isolated slab with 4 metal-atom layers built from bulk ferroelectric Pca21 HfO2 in the (001) orientation, 2 adsorbed H2O per face in a 26 Å² cell, negative face given 1 H⁺ taken from the positive face, polar direction c; r²SCAN on r²SCAN+rVV10 geometries (remark: not checked against measurements; sensitive to the arrangement of H); vacuum level at the polarization's positive face minus that at its negative face: 0.55 eV
isolated slab with 4 metal-atom layers built from bulk ferroelectric Pca21 Hf0.5Zr0.5O2 in the (101) orientation, spontaneous polarization along c, Hf/Zr/Hf/Zr plane sequence, 1 OH⁻/37 Å² added to the + face, 1 H⁺/37 Å² to the − face; r²SCAN+rVV10 (remark: not checked against measurements; sensitive to the arrangement of H); vacuum level at the polarization's positive face minus that at its negative face: -0.21 eV; change in ionisation energy from the bare film (from the bulk band edge, mean of both faces): -0.10 eV